{"compound": "V2Ti2O7", "space_group": "C2/m", "system": "(010) facet, 12.8 Å slab", "method": "r²SCAN", "calculated band gap [eV]": 0.00}
{"compound": "In5SnSb2AsTe", "space_group": "P1", "method": "r²SCAN", "volume [Å³ per atom]": 34.3}
{"compound": "LiMn3S4F2", "space_group": "P-3m1", "system": "Sn substituting for Mn (next to 3 F and 3 S), 1 in 9", "method": "r2SCAN+rVV10", "density of states within about 0.4 eV of the Fermi level [states/eV per atom]": 0.236, "spin polarisation near the Fermi level [%]": 66.83, "net spin moment of the cell [μB]": 33, "largest spin moment on one atom [μB]": 4.401}
{"compound": "Ti3Cr3Si2", "space_group": "R32", "method": "MACE-MPA-0 (machine-learned potential)", "volume [Å³ per atom]": 13.1}
{"compound": "Cs2TlSb", "space_group": "Imm2", "system": "(010) facet, 9.4 Å slab", "method": "r2SCAN+rVV10+SOC", "remark": "doubtful: it includes the strain energy of another functional's geometry", "surface energy [J/m²]": 0.34}
{"compound": "LuAlTa2O8", "space_group": "P2", "method": "DSH", "calculated band gap [eV]": 6.23}
{"compound": "GaAl2P3", "space_group": "P31m", "system": "(10-10) facet, 11.6 Å slab", "method": "HSE06", "ionization potential [eV]": 6.14}
{"compound": "Ba2Ca2P2O", "space_group": "I4/mmm", "method": "B3PW91", "calculated band gap [eV]": 1.66}
{"compound": "Sr2Mn4SiGe3", "space_group": "Amm2", "method": "r²SCAN", "mean distance from Si to its 4 nearest neighbours [Å]": 2.538}
{"compound": "SrSbS2I", "space_group": "P21/m", "system": "(110) facet, 4.2 Å slab", "method": "PBEsol", "ionization potential [eV]": 5.73}
{"compound": "zinc monosulfide", "space_group": "P3m1", "system": "Bi(S) center (site 7 of 8), 1/24 substitution", "method": "r²SCAN", "remark": "doubtful: the moment doesn't fit the electron count, so bands are partly filled on this k-mesh", "net spin moment of the cell [μB]": 0.750, "largest spin moment on one atom [μB]": 0.226}
{"compound": "GaAlPAs", "space_group": "P3m1", "method": "HSE06", "lattice constant a [Å]": 3.930, "lattice constant c [Å]": 6.465, "density [g/cm³]": 3.890, "mean distance to the nearest neighbour [Å]": 2.394, "shortest distance between two atoms [Å]": 2.378}
{"compound": "Rh2Pd13", "space_group": "P-1", "system": "(100) facet, 9.0 Å slab", "method": "HSE06", "remark": "doubtful: it includes the strain energy of another functional's geometry", "surface energy [J/m²]": 1.68}
{"compound": "Ca2Ni3CuSi2", "space_group": "P3m1", "system": "(11-20) facet, 6.0 Å slab", "method": "PET-OMat-S (machine-learned potential)", "surface energy [J/m²]": 1.29}
{"compound": "Ni2VPO7", "space_group": "Cm", "system": "Au(Ni) center, 1/6 substitution", "method": "r²SCAN", "remark": "doubtful: two programs disagree under PBEsol", "net spin moment of the cell [μB]": 11}
{"compound": "Ta3W2N5", "space_group": "P-6m2", "system": "neutral Ta vacancy (site 1 of 2), 40-atom cell", "method": "vdW-DF", "density of states within about 0.4 eV of the Fermi level [states/eV per atom]": 0.327}
{"compound": "PuOs2Si2", "space_group": "I4/mmm", "system": "(100) surface, 4.1 Å film", "method": "PBEsol", "density of states within about 0.2 eV of the Fermi level [states/eV per atom]": 1.903, "spin polarisation near the Fermi level [%]": 57.33}
{"compound": "MgPt8", "space_group": "I4/mmm", "system": "(110) facet, 11.7 Å slab", "method": "rev-vdW-DF2", "remark": "doubtful: it includes the strain energy of another functional's geometry", "surface energy [J/m²]": 2.21}
{"compound": "YAl3O6", "system": "(100)-oriented film, ca. 10 Å thick, in the ordered crystal's own setting, outermost Al sites occupied by In", "method": "HISS", "remark": "doubtful: the cells may differ in a second way, such as a distortion that only some of them made, so their differences needn't come from the stated change", "electron affinity [eV]": 2.39}
{"compound": "KLaO2", "space_group": "P63/mmc", "system": "Sr(K) center, 1/8 substitution", "method": "MS1", "remark": "doubtful", "net spin moment of the cell [μB]": 0.202, "largest spin moment on one atom [μB]": 0.012}
{"compound": "post-titanite CaGe2O5", "system": "Au(Ca) center, 1/4 substitution", "method": "PBEsol", "substitution energy [eV]": 8.88}
{"compound": "TiCuAl2", "space_group": "Cm", "method": "r2SCAN+SOC", "density of states within about 0.4 eV of the Fermi level [states/eV per atom]": 0.609}
{"compound": "CaBi2O6", "space_group": "P-31m", "system": "(11-20) facet, 8.3 Å slab", "method": "HISS", "ionization potential [eV]": 8.98}
{"compound": "SnPb3Se2Te2", "space_group": "Imm2", "method": "PBEsol", "reflectance at 589 nm [%]": 69.17, "refractive index at 589 nm": 5.167, "extinction coefficient at 589 nm": 5.387, "refractive index at 193 nm": 1.409, "extinction coefficient at 193 nm": 1.746}